With hybrid DFT (HSE06), we obtain for MgAg2SiTe3S in Cm (remark: doubtful: it includes the strain energy of another functional's geometry) an E_mix (ref. MgAg2SiTe4 and MgAg2SiS4, both I-42m) of 21.29 meV per atom.